Computed values

PbSn4Se5 [I4/mmm, tetragonal] was studied in DFT (PBEsol), where its lowest zone-center optical phonon frequency (negative if imaginary) equals 27.90 cm^-1. Within MACE-MPA-0 (machine-learned potential), InGa2N3 [P63/mcm, hexagonal] (remark: doubtful: it includes the strain energy of another functional's geometry) is found to have a heat of formation of 0.0 eV/atom. Within LDA (VWN), the (110) surface plane of FeCoMn2 [F-43m, cubic] (film thickness 4.0 Å) (remark: doubtful) is found to have a near-Fermi-level density of states (DOS, window half-width ≈ 0.2 eV) of 1.017 states/eV per atom and a spin polarization near EF of -8.03 %. The (111) surface plane of vacancy-ordered double perovskite Cs2TeI6 (film thickness 20.1 Å) was studied in r2SCAN meta-GGA, where its E_vac − E_VBM equals 6.0 eV. The (100) surface plane of WRuO4 [Cmmm, orthorhombic] (film thickness 13.5 Å) was studied in r2SCAN meta-GGA (remark: doubtful: it includes the strain energy of another functional's geometry), where its surface formation energy equals 1.5 J/m². Within PET-OMat-S (machine-learned potential), Cs4Sb3As3 [Cm] is found to have a VRH shear modulus G of 5.08 GPa, an isotropic Young's modulus in the Voigt–Reuss–Hill (VRH) scheme of 12.99 GPa, a maximum zone-centre vibrational frequency of the computational cell of 261.1 cm^-1, a ν_VRH of 0.280, a vL (polycrystal) of 2.042 km/s and a speed of sound (shear waves, polycrystal) of 1.129 km/s. A nanosheet of Cr2BrCl5 was studied in DFT (PBEsol), where its average nearest-neighbor distance equals 2.342 Å, its thickness d from the bottommost to the topmost atom equals 2.794 Å, its cell length a equals 5.946 Å, its cell length b equals 10.44 Å, its average distance d_avg from Cl to the 2 nearest atoms equals 2.326 Å and its average distance d_avg from Br to the 2 nearest atoms equals 2.467 Å. The (010) surface plane of Ni2GeSi [Pmc21, orthorhombic] (film thickness 5.7 Å) was studied in DFT-LDA, where its near-Fermi-level density of states (DOS, window half-width ≈ 0.2 eV) equals 0.661 states/eV per atom. Within mBJ, LuAlO3 [R3c, rhombohedral] (remark: doubtful) is found to have a hole effective mass (harmonic mean over directions) of 2.078 m_e. The (100) surface plane of V3B4 [Immm, orthorhombic] (film thickness 4.4 Å) was studied in r2SCAN meta-GGA, where its electron work function equals 4.7 eV. InGaPSb [R3m, rhombohedral] was studied in WC, where its near-Fermi-level density of states (DOS, window half-width ≈ 0.4 eV) equals 0.153 states/eV per atom. The (010) surface plane of Ga2InP2As [Imm2, orthorhombic] (film thickness 18.0 Å) was studied in HSE06@PBE, where its E_vac − E_VBM equals 5.4 eV. The (100) surface plane of TiSi [Cmmm, orthorhombic] (film thickness 7.2 Å) was studied in DFT-LDA, where its surface formation energy equals 1.8 J/m². The (010) surface of AgCuS [Cmcm] (13.5 Å film) was studied in revPBE+D3(BJ) (remark: doubtful: it includes the strain energy of another functional's geometry), where its surface formation energy equals 1.0 J/m². Within HSE06@PBE, a sheet of Zr3Se2S4 [P-1] (2 layers) is found to have a computed lowest direct band-gap energy E_dir of 2.324 eV. The (100) surface plane of SiO2 [I41/amd, tetragonal] (film thickness 7.0 Å) was studied in DFT (PBEsol), where its electron affinity (EA) equals 2.8 eV. As measured, SiO2 (amorphous) has an electron affinity of 0.9 eV (300 K, approximate).